Calculated properties

Task: estimate the MACE-MPA-0+D3(BJ) (machine-learned potential) result for CsLaTe₂ (R3m, rhombohedral) (uniaxial strain ε = -1.2% along [112̄0]).
Answer: E(ε) − E(0) 0.677 meV atom⁻¹ and applied uniaxial stress (σ > 0 for tension) -0.423 GPa

Task: estimate the DFT-HSE06 result for ScNaO2 (R-3m).
Answer: crystallographic density D_x 2.925 g cm⁻³, average nearest-neighbor distance ⟨d_NN⟩ 2.111 angstrom, lattice parameter along the a axis 3.221 angstrom, cell length c 18.94 angstrom and average distance from Na to its 2 nearest neighbors 2.102 angstrom

Q: What does DFT-PBEsol give for GaBiSSe₃ (P1, triclinic)?
A: The mean atomic volume is 29.7 Å³/atom.

Q: What does DFT-HSE06 give for Na₂HgSiS₄ (I4̄2m, tetragonal)?
A: The lowest Γ-point phonon frequency excluding acoustic modes (imaginary reported as negative) is 50.10 cm-1.

Q: What does DFT (LDA) give for Cd₂Si₂As₃N (C2, monoclinic) (remark: doubtful: it includes the strain energy of another functional's geometry)?
A: The mixing enthalpy with respect to I4̄2d CdSiAs₂ and I4̄2d CdSiN₂ is 100.2 meV atom⁻¹.

Q: What does PET-OMat-S (machine-learned potential) give for MgNa₂SnSSe₃ (Cm, monoclinic)?
A: The mean atomic volume is 29.7 Å³/atom.

Task: estimate the DFT-PBEsol result for Li₂ZnBr₄ (P4̄2m, tetragonal).
Answer: hole effective mass m_h* harmonically averaged over directions 1.154 mₑ, shear modulus (VRH average) 5.95 GPa, Hill-averaged Young's modulus 15.70 GPa, elastic constant C11 19.77 GPa and elastic constant C12 8.61 GPa

Task: estimate the BEEF-vdW result for Ag2ZnSnS4 (I-42m).
Answer: lowest Γ-point phonon frequency excluding acoustic modes (imaginary reported as negative) 42.04 cm-1

Task: estimate the rSCAN result for Mg3RhAl3Si2 (P-62m) (remark: doubtful: it includes the strain energy of another functional's geometry).
Answer: enthalpy of formation -0.38 eV/atom

Task: estimate the DFT (LDA) result for In₄GaAsSb₄ (Imm2, orthorhombic) (biaxially strained by +2.4% in the (001) plane).
Answer: mean atomic volume 31.8 Å³/atom

Q: What does mBEEF give for LaZrB₄ (P6/mmm, hexagonal)?
A: The density of states within about 0.2 eV of the Fermi energy is 0.297 states/eV per atom.

Task: estimate the DFT-r2SCAN result for NbRuIrCo (Pmmm, orthorhombic) (pressure: 1.5 GPa).
Answer: density of states within about 0.2 eV of the Fermi energy 0.771 states/eV per atom and mean Fermi velocity ⟨v_F⟩ 4.296 10⁵ m/s

Q: What does DFT-r2SCAN give for Hf4Nb4MgIn (Cmmm)?
A: The crystallographic density D_x is 10.01 g cm⁻³, the average nearest-neighbor distance ⟨d_NN⟩ is 2.925 angstrom, the lattice parameter along the a axis is 4.790 angstrom, the b lattice parameter is 17.71 angstrom, the cell length c is 4.790 angstrom and the mean Mg-site bond distance (CN = 8) is 3.100 angstrom.

Q: What does DFT-PBEsol give for TaIrCu₄ (F4̄3m, cubic) (remark: without LO-TO splitting)?
A: The highest-frequency Γ mode without LO–TO splitting is 404 cm-1.

Q: What does HISS give for PbCdSTe (R3m, rhombohedral)?
A: The mean atomic volume is 32.7 Å³/atom.

Q: What does PET-MAD-S 1.6 (machine-learned potential) give for K₂HfF₄BrCl (Cm, monoclinic)?
A: The incompressibility is 21 GPa.